{"compound": "ordered W0.5Mo0.5N2", "space_group": "#187", "system": "temperature: 300, grain: 20", "method": "HSE06 hybrid DFT", "lattice thermal conductivity along the most conductive direction at 300 K from the Boltzmann transport equation with HSE06 [W/(m·K)]": 168.57, "average isotopically pure lattice thermal conductivity at 300 K (BTE, HSE06) [W/(m·K)]": 198.11, "relative contribution of four-phonon processes to the scattering of heat-carrying modes at 300 K, from the Boltzmann transport equation with HSE06 [%]": 0.8, "MFP below which phonons contribute 50% of κ_lat at 300 K (HSE06, BTE) [nm]": 230.9, "κ_lat (a axis, 300 K, HSE06 BTE) [W/(m·K)]": 168.57, "lattice thermal conductivity along the b axis at 300 K from the Boltzmann transport equation with HSE06 [W/(m·K)]": 168.57}
{"compound": "SnGe2Si", "space_group": "I-42d", "system": "temperature: 300", "method": "HSE06 hybrid DFT", "lattice thermal conductivity along the most conductive direction at 300 K from the Boltzmann transport equation with HSE06 [W/(m·K)]": 31.17, "average isotopically pure lattice thermal conductivity at 300 K (BTE, HSE06) [W/(m·K)]": 34.10, "relative contribution of four-phonon processes to the scattering of heat-carrying modes at 300 K, from the Boltzmann transport equation with HSE06 [%]": 8.8, "MFP below which phonons contribute 50% of κ_lat at 300 K (HSE06, BTE) [nm]": 440.7, "κ_lat (a axis, 300 K, HSE06 BTE) [W/(m·K)]": 31.17, "lattice thermal conductivity along the b axis at 300 K from the Boltzmann transport equation with HSE06 [W/(m·K)]": 31.17}
{"compound": "CsCuO", "space_group": "Ibca", "method": "HSE06 hybrid DFT", "lattice thermal conductivity along the most conductive direction at 300 K from the Boltzmann transport equation with HSE06 [W/(m·K)]": 0.51}
{"compound": "Mg2HgCdS4", "space_group": "I-42m", "system": "temperature: 300", "method": "HSE06 hybrid DFT", "lattice thermal conductivity along the most conductive direction at 300 K from the Boltzmann transport equation with HSE06 [W/(m·K)]": 5.97, "average isotopically pure lattice thermal conductivity at 300 K (BTE, HSE06) [W/(m·K)]": 5.07, "relative contribution of four-phonon processes to the scattering of heat-carrying modes at 300 K, from the Boltzmann transport equation with HSE06 [%]": 17.8, "MFP below which phonons contribute 50% of κ_lat at 300 K (HSE06, BTE) [nm]": 24.5, "κ_lat (a axis, 300 K, HSE06 BTE) [W/(m·K)]": 5.97, "lattice thermal conductivity along the b axis at 300 K from the Boltzmann transport equation with HSE06 [W/(m·K)]": 5.97}
{"compound": "LiMg2AlSe4", "space_group": "I-42m", "system": "temperature: 300", "method": "HSE06 hybrid DFT", "lattice thermal conductivity along the most conductive direction at 300 K from the Boltzmann transport equation with HSE06 [W/(m·K)]": 13.16, "average isotopically pure lattice thermal conductivity at 300 K (BTE, HSE06) [W/(m·K)]": 11.80, "relative contribution of four-phonon processes to the scattering of heat-carrying modes at 300 K, from the Boltzmann transport equation with HSE06 [%]": 12.1, "MFP below which phonons contribute 50% of κ_lat at 300 K (HSE06, BTE) [nm]": 116.5, "κ_lat (a axis, 300 K, HSE06 BTE) [W/(m·K)]": 10.27, "lattice thermal conductivity along the b axis at 300 K from the Boltzmann transport equation with HSE06 [W/(m·K)]": 10.27}
{"compound": "GaIrTeO6", "space_group": "P42nm", "system": "temperature: 300", "method": "HSE06 hybrid DFT", "lattice thermal conductivity along the most conductive direction at 300 K from the Boltzmann transport equation with HSE06 [W/(m·K)]": 34.89, "average isotopically pure lattice thermal conductivity at 300 K (BTE, HSE06) [W/(m·K)]": 30.43, "relative contribution of four-phonon processes to the scattering of heat-carrying modes at 300 K, from the Boltzmann transport equation with HSE06 [%]": 4.2, "MFP below which phonons contribute 50% of κ_lat at 300 K (HSE06, BTE) [nm]": 93.0, "κ_lat (a axis, 300 K, HSE06 BTE) [W/(m·K)]": 27.44, "lattice thermal conductivity along the b axis at 300 K from the Boltzmann transport equation with HSE06 [W/(m·K)]": 27.44}
{"compound": "Be3Se2S", "space_group": "#36", "system": "temperature: 300", "method": "HSE06 hybrid DFT", "lattice thermal conductivity along the most conductive direction at 300 K from the Boltzmann transport equation with HSE06 [W/(m·K)]": 50.61, "average isotopically pure lattice thermal conductivity at 300 K (BTE, HSE06) [W/(m·K)]": 62.70, "relative contribution of four-phonon processes to the scattering of heat-carrying modes at 300 K, from the Boltzmann transport equation with HSE06 [%]": 3.8, "MFP below which phonons contribute 50% of κ_lat at 300 K (HSE06, BTE) [nm]": 277.6, "κ_lat (a axis, 300 K, HSE06 BTE) [W/(m·K)]": 46.34, "lattice thermal conductivity along the b axis at 300 K from the Boltzmann transport equation with HSE06 [W/(m·K)]": 48.42}
{"compound": "RhGa2ScO6", "space_group": "#11", "method": "HSE06 hybrid DFT", "lattice thermal conductivity along the most conductive direction at 300 K from the Boltzmann transport equation with HSE06 [W/(m·K)]": 44.35}
{"compound": "Nb3YO6", "space_group": "#189", "system": "temperature: 300", "method": "HSE06 hybrid DFT", "lattice thermal conductivity along the most conductive direction at 300 K from the Boltzmann transport equation with HSE06 [W/(m·K)]": 43.00, "average isotopically pure lattice thermal conductivity at 300 K (BTE, HSE06) [W/(m·K)]": 34.33, "relative contribution of four-phonon processes to the scattering of heat-carrying modes at 300 K, from the Boltzmann transport equation with HSE06 [%]": 2.5, "MFP below which phonons contribute 50% of κ_lat at 300 K (HSE06, BTE) [nm]": 52.0, "κ_lat (a axis, 300 K, HSE06 BTE) [W/(m·K)]": 43.00, "lattice thermal conductivity along the b axis at 300 K from the Boltzmann transport equation with HSE06 [W/(m·K)]": 43.00}
{"compound": "calcite-type GaBO3", "system": "temperature: 300", "method": "HSE06 hybrid DFT", "lattice thermal conductivity along the most conductive direction at 300 K from the Boltzmann transport equation with HSE06 [W/(m·K)]": 15.85, "average isotopically pure lattice thermal conductivity at 300 K (BTE, HSE06) [W/(m·K)]": 15.93, "relative contribution of four-phonon processes to the scattering of heat-carrying modes at 300 K, from the Boltzmann transport equation with HSE06 [%]": 3.1, "MFP below which phonons contribute 50% of κ_lat at 300 K (HSE06, BTE) [nm]": 34.4, "κ_lat (a axis, 300 K, HSE06 BTE) [W/(m·K)]": 15.52, "lattice thermal conductivity along the b axis at 300 K from the Boltzmann transport equation with HSE06 [W/(m·K)]": 15.52}
{"compound": "Al3CuSiAs4Se", "space_group": "#1", "system": "temperature: 300", "method": "HSE06 hybrid DFT", "lattice thermal conductivity along the most conductive direction at 300 K from the Boltzmann transport equation with HSE06 [W/(m·K)]": 12.48, "average isotopically pure lattice thermal conductivity at 300 K (BTE, HSE06) [W/(m·K)]": 11.93, "relative contribution of four-phonon processes to the scattering of heat-carrying modes at 300 K, from the Boltzmann transport equation with HSE06 [%]": 9.0, "MFP below which phonons contribute 50% of κ_lat at 300 K (HSE06, BTE) [nm]": 244.0, "κ_lat (a axis, 300 K, HSE06 BTE) [W/(m·K)]": 11.99, "lattice thermal conductivity along the b axis at 300 K from the Boltzmann transport equation with HSE06 [W/(m·K)]": 11.78}
{"compound": "MoGeAs", "space_group": "#12", "system": "temperature: 300", "method": "HSE06 hybrid DFT", "remark": "without scattering by electrons; metallic, and in good metals electrons carry most of the heat; the lattice part leaves out scattering by electrons, so may be too high", "lattice thermal conductivity along the most conductive direction at 300 K from the Boltzmann transport equation with HSE06 [W/(m·K)]": 19.19, "average isotopically pure lattice thermal conductivity at 300 K (BTE, HSE06) [W/(m·K)]": 19.37, "κ_lat (a axis, 300 K, HSE06 BTE) [W/(m·K)]": 19.18, "lattice thermal conductivity along the b axis at 300 K from the Boltzmann transport equation with HSE06 [W/(m·K)]": 19.03, "κ_L,c (300 K, BTE, HSE06) [W/(m·K)]": 15.66}
{"compound": "Ga2Co2GeO8", "space_group": "#12", "system": "temperature: 300", "method": "HSE06 hybrid DFT", "lattice thermal conductivity along the most conductive direction at 300 K from the Boltzmann transport equation with HSE06 [W/(m·K)]": 47.96, "average isotopically pure lattice thermal conductivity at 300 K (BTE, HSE06) [W/(m·K)]": 29.27, "relative contribution of four-phonon processes to the scattering of heat-carrying modes at 300 K, from the Boltzmann transport equation with HSE06 [%]": 5.3, "MFP below which phonons contribute 50% of κ_lat at 300 K (HSE06, BTE) [nm]": 126.6, "κ_lat (a axis, 300 K, HSE06 BTE) [W/(m·K)]": 16.71, "lattice thermal conductivity along the b axis at 300 K from the Boltzmann transport equation with HSE06 [W/(m·K)]": 47.96}
{"compound": "MgSi2C2", "space_group": "R-3m", "system": "temperature: 300", "method": "HSE06 hybrid DFT", "lattice thermal conductivity along the most conductive direction at 300 K from the Boltzmann transport equation with HSE06 [W/(m·K)]": 64.28, "average isotopically pure lattice thermal conductivity at 300 K (BTE, HSE06) [W/(m·K)]": 62.89, "relative contribution of four-phonon processes to the scattering of heat-carrying modes at 300 K, from the Boltzmann transport equation with HSE06 [%]": 8.0, "MFP below which phonons contribute 50% of κ_lat at 300 K (HSE06, BTE) [nm]": 46.5, "κ_lat (a axis, 300 K, HSE06 BTE) [W/(m·K)]": 64.28, "lattice thermal conductivity along the b axis at 300 K from the Boltzmann transport equation with HSE06 [W/(m·K)]": 64.28}
{"compound": "BC2N", "space_group": "#160", "system": "temperature: 300, grain: 20", "method": "HSE06 hybrid DFT", "lattice thermal conductivity along the most conductive direction at 300 K from the Boltzmann transport equation with HSE06 [W/(m·K)]": 1234.39, "average isotopically pure lattice thermal conductivity at 300 K (BTE, HSE06) [W/(m·K)]": 2094.32, "relative contribution of four-phonon processes to the scattering of heat-carrying modes at 300 K, from the Boltzmann transport equation with HSE06 [%]": 0.4, "MFP below which phonons contribute 50% of κ_lat at 300 K (HSE06, BTE) [nm]": 597.6, "κ_lat (a axis, 300 K, HSE06 BTE) [W/(m·K)]": 1234.39, "lattice thermal conductivity along the b axis at 300 K from the Boltzmann transport equation with HSE06 [W/(m·K)]": 1234.39}
{"compound": "TiGeO4", "space_group": "#65", "system": "temperature: 300, grain: 20", "method": "HSE06 hybrid DFT", "lattice thermal conductivity along the most conductive direction at 300 K from the Boltzmann transport equation with HSE06 [W/(m·K)]": 27.16, "average isotopically pure lattice thermal conductivity at 300 K (BTE, HSE06) [W/(m·K)]": 19.07, "relative contribution of four-phonon processes to the scattering of heat-carrying modes at 300 K, from the Boltzmann transport equation with HSE06 [%]": 6.9, "MFP below which phonons contribute 50% of κ_lat at 300 K (HSE06, BTE) [nm]": 25.0, "κ_lat (a axis, 300 K, HSE06 BTE) [W/(m·K)]": 15.71, "lattice thermal conductivity along the b axis at 300 K from the Boltzmann transport equation with HSE06 [W/(m·K)]": 13.49}